Within r2SCAN+U and HSE06, InGa2MoO6 [C2/c] is found to have an ε_∞ of 3.97, a vibrational part of the static dielectric constant of 5.46, a refr. index of 1.99, a birefringence of 0.109, a sub-bandgap reflectance of 0.110 and an electronic polarizability of 14.4 Å³ per formula unit.

Th2N2Se [P-3m1] was studied in HSE, where its ε_∞ equals 7.01, its refr. index equals 2.65, its birefringence equals 0.049, its sub-bandgap reflectance equals 0.204 and its electronic polarizability equals 16.2 Å³ per formula unit.

double perovskite Ba2DySbO6 was studied in HSE, where its ε_∞ equals 3.82, its refr. index equals 1.95, its birefringence equals 0.000, its sub-bandgap reflectance equals 0.104 and its electronic polarizability equals 17.4 Å³ per formula unit.

Within HSE, Sc2Se3 [C2/m] is found to have an ε_∞ of 7.62, a refr. index of 2.76, a birefringence of 0.100, a sub-bandgap reflectance of 0.219 and an electronic polarizability of 19.9 Å³ per formula unit.

cubic perovskite SrHfO3 was studied in HSE, where its ε_∞ equals 3.87, its refr. index equals 1.97, its birefringence equals 0.000, its sub-bandgap reflectance equals 0.106 and its electronic polarizability equals 8.15 Å³ per formula unit.

AgGa(SO4)2 [C2/m] was studied in HSE, where its ε_∞ equals 2.73, its refr. index equals 1.65, its birefringence equals 0.031, its sub-bandgap reflectance equals 0.061 and its electronic polarizability equals 12.9 Å³ per formula unit.

Cd3ZnTe4 [P-43m] was studied in r2SCAN and r2SCAN+rVV10, where its ε_∞ equals 7.61, its vibrational part of the static dielectric constant equals 2.90, its refr. index equals 2.76, its birefringence equals 0.000, its sub-bandgap reflectance equals 0.219 and its electronic polarizability equals 43.2 Å³ per formula unit.

Sr3In2F12 [P4/mbm] was studied in HSE, where its ε_∞ equals 2.30, its refr. index equals 1.52, its birefringence equals 0.001, its sub-bandgap reflectance equals 0.042 and its electronic polarizability equals 16.4 Å³ per formula unit.

Within r2SCAN+U and HSE06, Sr3VSi2O8 [P-3m1] (remark: has imaginary modes) is found to have an ε_∞ of 3.18, a refr. index of 1.78, a birefringence of 0.029, a sub-bandgap reflectance of 0.079, an electronic polarizability of 18.2 Å³ per formula unit and a frequency of the highest polar LO mode of 1123 cm^-1.

Sc2V2O7 [Fd-3m] was studied in r2SCAN+U and HSE06 (remark: has imaginary modes), where its ε_∞ equals 5.81, its refr. index equals 2.41, its birefringence equals 0.000, its sub-bandgap reflectance equals 0.171, its electronic polarizability equals 16.7 Å³ per formula unit and its frequency of the highest polar LO mode equals 793 cm^-1.

Within r²SCAN, Zn2SnGeN4 [Pmn21] is found to have an ε_∞ of 6.29, a vibrational part of the static dielectric constant of 4.80, a refr. index of 2.51, a birefringence of 0.071, a sub-bandgap reflectance of 0.185 and an electronic polarizability of 15.0 Å³ per formula unit.

Ba4Sb2O9 [P63/mmc] was studied in r²SCAN (remark: has imaginary modes), where its ε_∞ equals 3.52, its refr. index equals 1.88, its birefringence equals 0.022, its sub-bandgap reflectance equals 0.093, its electronic polarizability equals 28.8 Å³ per formula unit and its frequency of the highest polar LO mode equals 751 cm^-1.